DFT results

gas-phase DEA channel GeCl₂(CO) + e⁻ → GeCl₂⁻ + CO by ωB97M-V//ωB97X-D3(BJ) (remark: not checked against measurements) => Eth (thermochemical, 0 K) -1.30 eV
amorphous InGaZnO₄ quenched at 3 K/ps, O atom (bonded to 2 In and 3 Zn; to 2 In and 2 Zn without the defect; 3.58 Å from the defect) at interstitial H (charge -1; as a hydroxyl; nearest metals Ga at 2.4 Å, Ga at 2.4 Å, Zn at 2.5 Å, In at 3.1 Å and In at 3.2 Å) by LAK on r²SCAN geometries (remark: such values missed their lab check; a learned potential made the glass; metals trap two of the electrons, and in HSE06 such forms are almost never as stable as charge +1; includes a lasting rearrangement of the glass; the sign means little, as η is near 1) => NQCC C_Q for ¹⁷O -1.87 MHz
non-crystalline In–Ga–Zn oxide with [In]:[Ga]:[Zn] = 5:1:3, O atom (bonded to 4 In; 2.91 Å from the defect) at an O vacancy holding two H (charge +2; as one H on metal and a hydroxyl; the missing O was bonded to 2 In and 1 Zn; nearest metals In at 2.0 Å, In at 2.1 Å, Zn at 2.3 Å, In at 3.2 Å and Zn at 3.3 Å) by HSE06 on r²SCAN geometries (remark: such values missed their lab check; a learned potential made the glass) => NQCC C_Q for ¹⁷O -2.76 MHz
α-phase PdCl₂(110), reaction Pd(PMe3)* + 2 Cl* → Pd vacancy + PdCl2(PMe3)(g) at a top Pd atom (originally bonded to 4 Cl), 1.55 nm² cell by HSE06-D3(BJ)//r²SCAN+rVV10 (remark: not checked against measurements) => energy to desorb the etch product 3.78 eV
amorphous indium gallium zinc oxide (In:Ga:Zn = 1:1:4 in atomic ratio) with interstitial oxygen, at a site where it rests at charge 0 as a peroxide ion, with O bonded to Ga at 1.87 Å, Zn at 2.01 Å, and O bonded to In at 2.10 Å, Ga at 2.16 Å by r2SCAN meta-GGA (remark: a learned potential made the glass; not checked against measurements, and a related check on crystals missed; one site in one model; includes a lasting rearrangement of the glass; the holes would rather be in the valence band) => trap level Et − Ev (0/−2) -0.16 eV
a-In-Ga-O (cation ratio In:Ga = 2:1), O atom (bonded to 2 In and 1 Ga; to 3 In and 1 Ga without the defect; 3.94 Å from the defect) at interstitial H (charge +1; as a hydroxyl; nearest metals In at 2.6 Å, In at 2.6 Å, In at 2.9 Å, In at 3.2 Å and Ga at 3.4 Å) by LAK on r²SCAN geometries (remark: such values missed their lab check; a learned potential made the glass) => NQCC C_Q for ¹⁷O 4.20 MHz
diamond cubic Si, Ti in an interstitial position (Tiᵢ), charge +2, spin 1, about C3v symmetry, nucleus: Si with 4 Si at 2.36 to 2.47 Å and 1 Ti at 2.74 Å, 2.74 Å from the atom with the most spin, mean of 3 alike by HSE06 hybrid DFT (remark: the isotropic part lacks core polarization) => A_iso(²⁹Si) 5.09 MHz, ²⁹Si anisotropic hyperfine parameter b (with A∥ = a + 2b) -1.46 MHz
titanium aluminum carbide (Ti₂AlC) (No. 194), one O atom captured by the Ti monovacancy, O next to 3 Ti, one Al atom moved from its own site to a site of Ti, including the vacancy's formation, O taken from O2 gas, removed Ti referred to the pure element by PBEsol on rescaled r²SCAN geometries (remark: not checked against measurements) => E_sol (no ZPE) 0.00 eV, solution energy including r2SCAN zero-point energy 0.02 eV
cubic BAs, O incorporated on the As sublattice (OAs), charge +1, O relaxed off the site, no free-carrier scattering by r²SCAN + T-matrix and Boltzmann transport (remark: this method missed its lab check on dopants that give free carriers) => phonon thermal conductivity at 300 K and a defect density of 1 × 10¹⁷ cm⁻³ 1400 W/mK, phonon thermal conductivity at 300 K and a defect density of 1 × 10¹⁸ cm⁻³ 1070 W/mK, lattice heat conductivity for 1 × 10¹⁹ defects per cubic centimeter at 300 K 380 W/mK, kph (300 K, defect conc. 1e20 cm⁻³) 101 W/mK
C dangling bond (backed by three Si, a C adatom over a second-layer C) near the interface of SiO2 on the polar faces of 4H-SiC (model 2), 0.4 Å into the amorphous SiO2 from interface 1, the Si face, (0001), of 4H-SiC against SiO2 by TASK (remark: one site in one model; the same calculation in HSE06 missed its lab check) => ε(+1/0) − E_VBM, 4H-SiC 2.17 eV
Al(CH₃)₃* dissociation into Al(CH₃)₂* and CH₃* on the Al/Rh-terminated RhAl(110) surface by optB88-vdW//rev-vdW-DF2 (remark: the same calculation in rev-vdW-DF2 missed its lab check) => forward activation barrier from the adsorbed reactant 0.03 eV, apparent activation energy relative to the gas-phase reactant -1.39 eV
titanium nitride (TiN) (No. 225), step running along the [011] direction on the (100) facet, unreconstructed, one layer high, from the vicinal (5 -1 1) surface with terraces 7.4 Å wide, lowest-energy edge termination in PBEsol at midway chemical potentials, whose least coordinated atom is N with 3 neighbours, with 0.5 more N atoms per period than the crystal and its terraces would have by DFT (PBEsol) (remark: such dipoles came out smaller than the few measured ones) => electric dipole moment of one repeat length of step (positive for work function change ΔΦ < 0) -0.614 D
a-Ga-Zn-O (cation ratio Ga:Zn = 5:1), O atom (bonded to 3 Ga; to 2 Ga and 1 Zn without the defect; 2.62 Å from the defect) at interstitial H (charge -1; as a hydroxyl; nearest metals Ga at 2.5 Å, Ga at 2.6 Å, Ga at 2.6 Å, Ga at 2.7 Å and Ga at 2.8 Å) by r2SCAN meta-GGA (remark: such values missed their lab check; a learned potential made the glass; metals trap two of the electrons, and in HSE06 such forms are almost never as stable as charge +1) => NQCC C_Q for ¹⁷O 4.26 MHz, asymmetry parameter η of the electric field gradient tensor 0.60
bare Mo(110), ordered monolayer of the carboxylic acid C13H23F3O2 (R-COOH → RCOO* + ½ H2, R = 12,12,12-trifluorododecyl), 3.58 molecules per nm², 1 per cell by rev-vdW-DF2 (remark: a carboxylate has bent over, and binds through its carbon too) => number of gauche defects in the tails 0 per cell, average number of molecule–surface bonds 6 per molecule, avg. bond length, adsorbate O to substrate Mo 2.17 Å, avg. bond length, adsorbate C to substrate Mo 2.40 Å
the gas-phase dissociative electron attachment e⁻ + AlH(OMe)2 → AlH(OMe) + OCH3⁻ by ωB97M-V//ωB97X-D3(BJ) (remark: not checked against measurements) => Eth (thermochemical, 0 K) 3.48 eV
fluorinated α-phase Al₂O₃(0001) with 10.2 F per square nanometre, reaction AlI2* + F* → Al vacancy + AlFI2(g) at a top Al atom (originally bonded to 3 F and 3 O), in a rebuilt form of the surface, 1.37 nm² cell by HSE06-D3(BJ)//r²SCAN+rVV10 (remark: not checked against measurements; a state may be metastable; the starting site has a lower form; the surface has many rebuilt forms, and lower ones may exist) => energy to desorb the etch product 4.87 eV